Calculated properties

We ran HSE06 ΔSCF on r²SCAN+rVV10 geometries on an N atom (in C12H34N4Zr; bonded to H, 2 C and Zr) of reacted Zr(NEtMe)4 (turned into C12H34N4Zr (with H2 from the slab, on O)) on amorphous SiO2 with 4.1 OH groups/nm² (surface coverage 0.69 nm⁻²) (remark: not checked against measurements; one small patch, and a learned potential made the glass; the surface is metastable, as it has a lower form; other products may be lower) and found that its N 1s core-level shift (CLS) referenced to N bonded to 2 C and Zr in a free Zr(NMeEt)4 molecule is 3.48 eV.